First-principles data

orthorhombic dimolybdenum carbide [Pnnm] by DFT (r2SCAN) -> average volume per atom 12.4 Å3/atom